PET-OMat-S (machine-learned potential) predicts that AsGa₃P₂ (Cm) (Cm-type ordering) has a volume per atom of 21.8 Å³/atom.
PBEsol gives NbO₈Ti₂V (Pmmm) (-2% isotropic strain within the (100) plane) a longest O–X distance (X = first-shell neighbor) of 1.978 angstrom and an out-of-plane strain ε⊥ for the (100) orientation of 1.647 %.
PBEsol predicts that BaSrNBr (R3m) (+2.4% uniaxial strain along [0001]) has a strain energy of 3.266 meV atom⁻¹ and an applied uniaxial stress (σ > 0 for tension) of 1.691 GPa.
r²SCAN predicts that BiO₃Ti (Pm-3m) has a volume per atom of 12.2 Å³/atom.
PET-MAD-S 1.6 (machine-learned potential) predicts that CuPt-type GaAs₀.₅Sb₀.₅ has a volume per atom of 25.8 Å³/atom.
PBEsol gives PbTiTa2Se8 (Cm) (+2.4% biaxial strain in the (001) plane) a strain energy of 9.013 meV atom⁻¹ and an average in-plane normal stress (+ tensile, − compressive) of 2.283 GPa.
r²SCAN predicts that pentlandite Co₉S₈ has a D(E) averaged from about 0.4 eV below to about 0.4 eV above EF of 0.410 states/eV per atom.
SCAN predicts that LaNi₂P₂ (I4/mmm) (+2% [110] uniaxial strain, lateral dimensions fixed) (remark: doubtful: it relaxed to a cell whose proportions differ from the given one's by over 8%) has a D(E) averaged from about 0.2 eV below to about 0.2 eV above EF of 0.582 states/eV per atom, a strain energy of 4.106 meV atom⁻¹ and an applied uniaxial stress (σ > 0 for tension) of 3.780 GPa.
PBE predicts that Cd₂CuO₃ (Immm) has a D(E) averaged from about 0.2 eV below to about 0.2 eV above EF of 0.146 states/eV per atom.
PET-OMAD-S (machine-learned potential) predicts that Ge₃MoSi₅W₃ (P4mm) has a C44 of 152.6 GPa.
LDA predicts that O₄TiV (Cmmm) (+3% isotropic strain within the (001) plane) has a net spin moment of 0.16 μ_B/atom.
LDA gives In₂LiRu (Fm-3m) a D(E) averaged from about 0.2 eV below to about 0.2 eV above EF of 0.472 states/eV per atom and an avg. Fermi velocity vF of 6.678 10⁵ m/s.
PBEsol predicts that HfN₈Si₅ (Pm) (+1.2% isotropic strain within the (001) plane) has a reciprocal of the direction-averaged inverse hole effective mass of 1.123 m_0, a strain energy of 3.487 meV atom⁻¹ and an average in-plane normal stress (+ tensile, − compressive) of 4.169 GPa.
GFN1-xTB (tight binding) predicts that Ga4P2AsSb (R3m) (remark: doubtful: the cell is unstable against strain in DFT) has a Voigt–Reuss–Hill shear modulus of 23.91 GPa, a VRH-averaged elastic modulus E of 63.54 GPa, a C11 of 94.21 GPa, a C12 of 54.46 GPa, a C13 of 34.78 GPa and a C33 of 120.5 GPa.
PBE gives LaTiFe4Si4 (C2/m) a volume per atom of 14.6 Å³/atom.
PET-OMAD-S (machine-learned potential) gives BGaP₂ (P3m1) a C44 of 54.21 GPa, a ν (Hill average) of 0.250, a Vickers hardness (empirical model) of 9.924 GPa, a longitudinal wave speed cL in a polycrystal of 7.186 km/s, a vt (polycrystal) of 4.151 km/s and a Debye characteristic temperature from elastic data of 550.2 K.
GLLB-SC predicts that Cd₂S₃SeZn₂ (P3m1) (with the lattice vectors of Mg₂Zn₂S₃Se) has a reciprocal of the direction-averaged inverse hole effective mass of 0.419 m_0.
PBE predicts that hcp Mg (uniaxially strained by +2.25% along [11-20]) has a D(E) averaged from about 0.2 eV below to about 0.2 eV above EF of 0.418 states/eV per atom.
BLYP gives NiRu₃Si₈ (Pm-3m) a D(E) averaged from about 0.4 eV below to about 0.4 eV above EF of 0.495 states/eV per atom.
PBEsol gives HgP₂Rb₄ (R-3m) a volume per atom of 38.9 Å³/atom.
HSEsol gives Na2H2OSe (Pm) a calculated E_gap of 3.44 eV.
LDA predicts that Cl₄InNa (P3m1) has a conduction-band effective mass of 0.24 m_0.
PBEsol gives IMgScSe₂ (P2/m) (with the lattice vectors of MgAlSe₂I) a Voigt–Reuss–Hill shear modulus of 14.89 GPa, a VRH-averaged elastic modulus E of 38.34 GPa, a ν (Hill average) of 0.287, a longitudinal wave speed cL in a polycrystal of 3.385 km/s and a vt (polycrystal) of 1.849 km/s.
PBE gives PW (P-6m2) a D(E) averaged from about 0.2 eV below to about 0.2 eV above EF of 0.398 states/eV per atom and an avg. Fermi velocity vF of 6.590 10⁵ m/s.
LAK predicts that As₂GaIn₂Sb (P3m1) (with the lattice vectors of In₂GaP₂Sb) has a D(E) averaged from about 0.2 eV below to about 0.2 eV above EF of 0.044 states/eV per atom.
r²SCAN gives cubic perovskite BaMoO₃ (at 20 gigapascals) a D(E) averaged from about 0.2 eV below to about 0.2 eV above EF of 0.332 states/eV per atom.
MACE-MPA-0 (machine-learned potential) predicts that In₂O (Pn-3m) (at 2 gigapascals) has a volume per atom of 21.2 Å³/atom.
LDA gives BrGaHgSe₂ (P2/m) (with the lattice vectors of CdGaSe₂Br) (remark: doubtful) a D(E) averaged from about 0.2 eV below to about 0.2 eV above EF of 0.044 states/eV per atom.
In experiments on N4Sn3 (γ, spinel, Fd-3m), the shear modulus is 64 GPa (nanoindentation). PBE predicts that β-N₄Sn₃ (P6₃/m) has a Voigt–Reuss–Hill shear modulus of 34.58 GPa, a VRH-averaged elastic modulus E of 93.68 GPa, a C11 of 143.0 GPa, a C12 of 97.25 GPa, a C13 of 63.71 GPa and a C33 of 240.5 GPa.
PBE+U gives NaYMn6O8 (R3) a ΔEf of -2.03 eV atom⁻¹.
r²SCAN gives As₂B₅P₂Sb (Imm2) a reciprocal of the direction-averaged inverse hole effective mass of 0.245 m_0.
r²SCAN predicts that In₃Ru (P4₂/mnm) (+3.6% biaxial (001) strain at constant perpendicular cell length) has an average nearest-neighbor distance of 2.744 angstrom, a shortest Ru nearest-neighbour distance of 2.744 angstrom and a longest Ru–X distance (X = first-shell neighbor) of 3.253 angstrom.